| Crystal | Space group | System | Theory | Remark | top zone-centre optical mode [1/cm] |
|---|---|---|---|---|---|
| ordered Ba₀.₅Sr₀.₅Sc₂O₄ | P-31m | - | DFT (PBEsol) | without LO-TO splitting | 805 |
| Bi₃La₆PS₂ | C2/m | - | PET-MAD-S 1.6 (machine-learned potential) | without LO-TO splitting | 220 |
| As₂ClNdO₄ | P4/mmm | - | MACE-MPA-0 (machine-learned potential) | without LO-TO splitting | 516 |
| Na4UO5 | I4/m | +1.5% uniaxial strain along [001] | DFT (PBEsol) | without LO-TO splitting | 671 |